DFT results

| Compound | Space group | System | Theory | Remark | Result |
|---|---|---|---|---|---|
| interstitial Cl in amorphous In-Ga-Zn oxide (In:Ga:Zn = 2:2:1) | - | at a site where it rests at charge -1 as a chloride ion, with Cl bonded to In at 2.61 Å, In at 2.62 Å, In at 2.90 Å, Fermi level at the conduction band minimum, against ½Cl2 | HISS | a learned potential made the glass; not checked against measurements; one site in one model | formation energy in charge state -1 -0.99 eV |
| amorphous AlN network | - | reaction Al-N + HCl → Al-Cl + H-N of one molecule with one Al-N bond, at one representative 1.92 Å Al–N bond, attacked Al coordinated by 4 N, leaving N by 4 Al at 102°, 106° and 124° to that bond | PBE0-D3(BJ) on r²SCAN+rVV10 geometries | the same calculation in r2SCAN+rVV10 missed its lab check on reaction energies; a learned potential made the glass; other bonds change too; the search is unsure in glasses with a metal; the molecule falls apart with no barrier | energy of reaction from the separated gas molecule and glass, negative when energetically favored 1.85 eV |
| reaction Ir(MeCp)(cod)* + O* → Ir(cyclo[CCH2CH2CHCHCH2CH2CH])(MeCp)* + OH* on Ir(111) | - | cod: 1,5-cyclooctadiene | r²SCAN+rVV10//rev-vdW-DF2 | this method puts whole depositions too far uphill | reaction energy E_rxn, non-interacting separate adsorbates -2.71 eV |
| fluorinated wurtzite ZnO(0001), with 5.6 bridging F per nm² | - | etch step *ZnF + HCl(g) → *ZnF-Cl + H (on 1 F) (HCl splitting its H-Cl bond), before the step, one O at the site has bonded Zn neighbors at 1.94, 2.01, 2.04 and 2.05 Å, simulation cell area 1.08 nm² | HSE06-D3(BJ)//r²SCAN+rVV10 | not checked against measurements; the polar slab has an unscreened field | reaction energy from separated reactants to product -1.20 eV |
| dissociation step *CH₂C → *CH₂ + *C on the (110) facet of Mo | - | - | rev-vdW-DF2 | not checked against measurements | reaction energy E_rxn, non-interacting separate adsorbates -0.17 eV |
| isolated system of one neutral rhenium atom and one neutral gold atom | - | for the lowest-energy unrestricted determinant found | scalar-relativistic Hartree-Fock | unlike r2SCAN's | net number of unpaired spins at a separation of 0.6 Å 4; net number of unpaired spins at a separation of 1.2 Å 4; net number of unpaired spins at a separation of 1.5 Å 4; net number of unpaired spins at a separation of 1.6 Å 6; net number of unpaired spins at a separation of 1.8 Å 6 |
| isolated Ag atom on a suspended pristine 1T-PtS₂ monolayer | - | adsorption site, 48-atom periodic sheet | HSE06+rVV10 on r²SCAN+rVV10 geometries | the spin state depends on the k-mesh | HOMO energy relative to the vacuum level on the atom's side -4.97 eV; E_LUMO vs. vacuum level on the side with the atom -4.34 eV |
| In-Zn-O in the amorphous phase (In:Zn at. ratio 5:1) | - | O atom (neighbours In at 2.11 Å (which has 5 O), In at 2.13 Å (6 O), In at 2.30 Å (5 O), In at 2.38 Å (6 O); 1.7 Å from the defect) at an O vacancy (charge +2; the missing O was bonded to 3 In; nearest metals In at 2.0 Å, In at 2.3 Å, In at 2.7 Å, In at 3.2 Å and In at 3.3 Å) | HSE06 on r²SCAN geometries | such values missed their lab check; a learned potential made the glass | C_Q(¹⁷O) -2.30 MHz; asymmetry parameter η of the electric field gradient tensor 0.36 |
| N-adsorbed OsAl(110) surface in the CsCl structure, 1 N atom per cell | - | slab cell with in-plane area A = 102 Å^2 | PBEsol with spin–orbit coupling + Boltzmann transport | the same calculation in r2SCAN missed its lab check on pure metals; the bare face reconstructs in this cell | surface diffuseness 1 − p (0 = fully specular) 0.667; dρ/d(1/t) per surface in the thick-film limit, averaged over transport directions 7.75 μΩ cm nm; dρ/d(1/t) per surface in the thick-film limit, J ∥ [001] 5.59 μΩ cm nm; dρ/d(1/t) per surface in the thick-film limit, J ∥ [11̄0] 9.90 μΩ cm nm; cross section for diffuse scattering per defect 19.6 Å²; Δ(ρd) at 1 defect/nm², relative to the clean surface 2.28 μΩ cm nm |
| beta-Si3N4 | P63/m | P on Si's site next to a vacancy of N, charge 0, on the N site with 3 Si at 1.73 to 1.74 Å, atom: N with 1 P at 1.72 Å and 2 Si at 1.74 to 1.76 Å, 1.7 Å from the defect | HSE06 ΔSCF on r²SCAN geometries | such values missed their lab check | N 1s binding energy shift with respect to the corresponding site in the pristine bulk 0.34 eV; N 1s core-level shift with respect to the site-averaged pristine bulk value 0.44 eV |
| amorphous In-Ga-Zn oxide (In:Ga:Zn = 1:3:6) | - | O atom (neighbours Ga at 1.81 Å (which has 3 O), Zn at 1.87 Å (4 O), Zn at 1.91 Å (4 O); 2.89 Å from the defect) at an O vacancy (charge +1; the missing O was bonded to 2 Ga and 2 Zn; nearest metals Ga at 1.8 Å, Zn at 2.2 Å, Zn at 2.4 Å, Ga at 3.0 Å and Zn at 3.1 Å) | LAK on r²SCAN geometries | not checked against measurements; a learned potential made the glass; it may ionize in a larger cell; this form is never the stable one in HSE06 | ¹⁷O Fermi contact term -72.0 MHz; smallest-magnitude principal value of the ¹⁷O hyperfine tensor -63.9 MHz; ¹⁷O hyperfine coupling A_yy (intermediate-magnitude principal value) -64.0 MHz; ¹⁷O hyperfine principal value (largest in magnitude) -88.2 MHz |
| gaseous Ti(NMe2)2(OH)⁺ | - | cation of: bis(dimethylamido)(hydroxo)titanium | ωB97M-V//ωB97X-D3(BJ) | - | 2S+1 (ground state) 1 |
| aqueous conversion of [Mn(OH)(H2O)5]⁺ (octahedral, sextet) to [Mn(OH)(H2O)4]⁺ (trigonal bipyramidal, sextet) | - | balancing H2O in the liquid state | PBE0-D3(BJ)/SMD//B3LYP-D4 with no outer waters | not checked against measurements | ΔG° at 25 °C 2.5 kJ/mol |
| the reaction Al(N(CH3)2)Cl2* → AlCl2* + N(CH3)2* on Al/Co-terminated CoAl(110) | - | - | r²SCAN+rVV10//rev-vdW-DF2 | the same calculation in rev-vdW-DF2 missed its lab check; the slab's lower magnetic state isn't used | activation energy from the adsorbed reactant 0.35 eV; E_TS − E(gas-phase reactant) -2.18 eV |
| RuAl | Pm3̄m | freestanding nanowire (growth direction [111], diameter 0.96 nm), 28 atoms per unit cell, composition Al₁₄Ru₁₄ | RPBE on rescaled r²SCAN geometries | functionals differ widely on its moments | highest atom-resolved magnetic moment 0.42 μ_B; min. on-site moment μ_min (negative if antiparallel to μ_max) -0.01 μ_B; signed sum of atomic magnetic moments in the 28-atom cell 2.76 μ_B |
| InP | F4̄3m | Frank partial bounding an extrinsic stacking fault, b = 1/3⟨111⟩, line direction ⟨110⟩, stacking fault on (111), lowest-energy core structure found, dislocation dipole array with core separation 21 Å | HSE06 on r²SCAN geometries | this method missed its lab check; the cell has little or no gap, so it may not be converged | highest occupied level relative to the bulk VBM, over both cores (bulk band gap 1.36 eV) 0.94 eV; LUMO energy above the bulk valence-band edge, both cores considered, with a bulk bandgap of 1.36 eV 1.17 eV |
| pristine C54 TiSi₂(001) | - | C atom (bonded to H and 2 C; one of 4 alike) of intact adsorbed benzotriazole, at a coverage of 0.64/nm² | PBEsol ΔSCF on r²SCAN+rVV10 geometries | its lab check passed, but had no case like this; the thin slab distorts; the surface is metastable, as it has a lower form | C 1s XPS peak position on a Fermi-referenced binding-energy scale calibrated with one measured line 284.83 eV |
| α-cristobalite SiO₂(101) with single silanols (one OH per surface Si) at 4.9 per nm² | - | reaction O-Ru(EtCp)* + H2 → O-RuH* + EtCpH (co-reactant's ligand exchange; following O-H* + Ru(EtCp)(dmpd) → O-Ru(EtCp)* + Hdmpd; the grafted Ru is bonded to one O and one OH of the surface; dmpd = 2,4-dimethylpentadienyl), 1.63 nm² supercell | r²SCAN+rVV10 | the reference surface relaxed to a lower form; the saddle covers only part of the step | transition-state Bader charge of the reacting Ru atom 0.90 e |
| GeF₃ + F channel of gas-phase GeF₄ dissociation | - | - | B2GP-PLYP-D3(BJ)//ωB97X-D3(BJ) | not checked against measurements | 0 K bond dissociation energy 5.28 eV |
| thermal ALD of cobalt on Co(0001) with Co(CO)₃(NO) as the precursor, followed by NH₃ and then H₂ | - | doses: 10 Pa for 2 s then 100 Pa for 10 s then 100 Pa for 10 s, with 5 s purges | a mean-field microkinetic model on optB88-vdW//rev-vdW-DF2 (worse than guessing on published processes) | this model missed its lab check; the model has no sink for the precursor's carbon, so any that stays limits growth; no growth of Co, with solid Co3O4 favoured; that may be false, as this functional puts deposition too far uphill; not yet steady | net Co growth per cycle at 100 °C 0.00 atoms/nm² |
| 0.5 ML O/W(110) in the (2×1) phase with O in threefold hollows | - | reaction MoO2Cl2 → MoO2Cl* + Cl* (dissociative adsorption), 1.13 nm² supercell | r²SCAN+rVV10 | not checked against measurements | E_rxn at the most stable site found (product vs. separated reactants) -2.78 eV |
| amorphous Al₂O₃ with 7.2 OH per 100 Å² of surface | - | MoO2Cl2 adsorbed on a full inhibitor layer of HCOOH (bound by HCOOH + OH* → CHO2* + H2O; 4.5 per nm²), less one molecule per cell,, surface cell area 1.11 nm² | r²SCAN+rVV10 | one patch of a glass that a learned potential made; the slab has a lower form | nearest-neighbour distance from the molecule's O to surface Al 2.04 Å; height of the precursor's Mo relative to the undisturbed layer's topmost non-H atom 0.5 Å; net molecular charge in the adsorbed state (Bader partitioning) -0.02 e |
| ZnO with dual cation substitution by Li (8.33%) and In (8.33%) in the layered-hexagonal (h-BN-type) phase, layers held planar | - | stress-free, Zn₄₀Li₄In₄O₄₈ SQS supercell, one configuration | HSE06 on r²SCAN+rVV10 geometries | this method missed its lab check | calculated E_g (counting any defect levels) 2.19 eV |
| the aqueous cleavage of the Ge-Ge bond of GeH2(GeH3)-GeH3 (a cluster model of germanium) by HF with acetic acid | - | 3 further explicit waters, etchant at 1 mol/L, its parts already together, direct path with no adduct | ωB97M-V/SMD//B3LYP-D4 | this method missed its lab check; ωB97M-V's barriers for Ge and SiGe are far above those from measured etch rates | Gibbs free energy barrier at 25 °C (largest rise from the reactants or any preceding minimum) 156.1 kJ/mol; base-10 logarithm of the per-bond Eyring rate in s⁻¹ at 25 °C and a pre-associated etchant concentration of 1 mol L⁻¹ -14.5 |